PBEsol on HSE06 geometries predicts that a Sr atom occupying a Hf lattice site in m-HfO2 (charge -1, spin 1/2, about C1 symmetry, nucleus: Hf with 7 O at 2.04 to 2.21 Å, 3.09 Å from the atom with the most spin) (remark: this charge is never the stable one; the isotropic part lacks core polarization) has an isotropic component of the ¹⁷⁷Hf hyperfine tensor of -6.64 MHz and a ¹⁷⁷Hf dipolar HFC A_dip (A∥ = A_iso + 2A_dip) of -0.24 MHz. r2SCAN on HSE06 geometries gives Ag on Hf's site in HfZrO4 in Pc (polar orthorhombic phase, Hf and Zr in alternate (001) planes, charge 0, spin 1/2, about C1 symmetry, nucleus: Hf with 8 O at 2.04 to 2.69 Å, 2.69 Å from the atom with the most spin) (remark: hardly checked against measurements for such a metal; the isotropic part lacks core polarization) an isotropic component of the ¹⁷⁷Hf hyperfine tensor of -7.67 MHz and a ¹⁷⁷Hf dipolar HFC A_dip (A∥ = A_iso + 2A_dip) of -0.36 MHz. hybrid DFT (HSE06) gives a Hf atom occupying a Zr lattice site complexed with a Si atom occupying a Zr lattice site in monoclinic ZrO2 (charge -1, spin 1/2, about C1 symmetry, nucleus: Hf with 7 O at 2.04 to 2.26 Å, part of the defect, 3.45 Å from the atom with the most spin) (remark: the isotropic part lacks core polarization) an isotropic component of the ¹⁷⁷Hf hyperfine tensor of 14.8 MHz and a ¹⁷⁷Hf dipolar HFC A_dip (A∥ = A_iso + 2A_dip) of 0.99 MHz. DD-PBE0 on HSE06 geometries gives a N atom occupying an O lattice site complexed with a N atom occupying an O lattice site in zircon-type HfSiO4 (charge +1, spin 1/2, about C1 symmetry, nucleus: Hf with 7 O at 2.09 to 2.28 Å and 1 N at 2.39 Å, 3.27 Å from the atom with the most spin) (remark: a lower, rearranged state exists; the isotropic part lacks core polarization) an isotropic component of the ¹⁷⁷Hf hyperfine tensor of 42.7 MHz and a ¹⁷⁷Hf dipolar HFC A_dip (A∥ = A_iso + 2A_dip) of 5.17 MHz. hybrid DFT (HSE06) gives B on Si's site next to Hf on Si's site in β-Si3N4 in P63/m (charge 0, spin 1/2, about Cs symmetry, nucleus: Hf with 5 N at 1.97 to 2.62 Å, part of the defect, 2.04 Å from the atom with the most spin) (remark: the isotropic part lacks core polarization) an isotropic component of the ¹⁷⁷Hf hyperfine tensor of -25.6 MHz and a ¹⁷⁷Hf dipolar HFC A_dip (A∥ = A_iso + 2A_dip) of 4.76 MHz.